compound; space group; case; method; remark; result
MgRu2B2; P4/mbm; -; DFT-HSE06; -; electronic density of states near the Fermi level (within about 0.2 eV) 0.202 states/eV per atom
InRhTe2; R-3m; -; MACE-MPA-0 (machine-learned potential); -; average volume per atom 31 A^3/atom
LaNi2Ag3; P6/mmm; -; DFT-HSE06; -; average volume per atom 18 A^3/atom
KLi3TiS4; P-43m; -; DFT-HSE06; -; ΔH_f -1.5 eV per atom
Na2ThBr6; P-31m; -; HSE06+D3(BJ); -; average volume per atom 31 A^3/atom
Ba4AuGa; P4/mmm; -; SG4; -; average volume per atom 40 A^3/atom
Mg2HfO4; C2/m; -; DFT-r2SCAN; -; "average ε_∞ 3.201; mean long-wavelength refractive index 1.789"
SrIrNiB2; I-4m2; -; DFT-PBEsol; -; softest optical mode frequency at q = 0 (negative if unstable) 108.4 1/cm
Sr2SeH2; P-3m1; -; r2SCAN+D4; -; average volume per atom 22 A^3/atom
Ba2SrO3; Immm; -; DFT (LDA); -; calculated E_g (direct) 1.893 eV
Ge3Si3C2; Pmm2; under an applied pressure of 6 GPa; GFN1-xTB (tight binding); without LO-TO splitting; top zone-centre optical mode 565 1/cm
MgGa2Te4; I-4; -; DFT-HSE06; -; calculated band gap 2.1 eV
Zn3In2O6; R3m; +3% biaxial strain in the (0001) plane; DFT-r2SCAN; -; average volume per atom 13 A^3/atom
InGaAsSb; P21/m; -; DFT-r2SCAN; -; electronic density of states near the Fermi level (within about 0.2 eV) 0.377 states/eV per atom
NbPtAl2; P4/mmm; +0.75% uniaxial strain parallel to [001]; SevenNet-l3i5 (machine-learned potential); without LO-TO splitting; top zone-centre optical mode 363 1/cm
Cd2GeSiAs4; I-4; under an applied pressure of 6 GPa; DFT-HSE06; -; ΔV/V -7.488 %
MgIrZn2; I4/mmm; -; DFT-HSE06; -; θ_D^el 312.7 K
Sr3CaO4; Pm-3m; +0.5% uniaxial strain along [001]; LAK; -; calculated band gap 3.9 eV
MgCd2HgS4; I-42m; -0.5% biaxial strain in the (001) plane; B3LYP+SOC; -; calculated E_g (direct) 2.453 eV
CsRb3Fe2O4; Amm2; -; BEEF-vdW; -; largest local spin magnetic moment μ_spin 3.261 μ_B
TiPtNiZn; I-4m2; -2.25% uniaxial strain along [100], other dimensions held; DFT-PBEsol; doubtful: the average over energy may be far from the value at the Fermi level itself, and can even change the other way; electronic density of states near the Fermi level (within about 0.2 eV) 0.652 states/eV per atom
TiCuAl6; Cmmm; -; DFT-r2SCAN; -; average volume per atom 16 A^3/atom
CsNaHgF6; P312; -; DFT-r2SCAN; -; average volume per atom 21 A^3/atom
MgY2Ag; P4mm; -; DFT-PBEsol; -; resistivity ρ at 300 K 83 μΩ-cm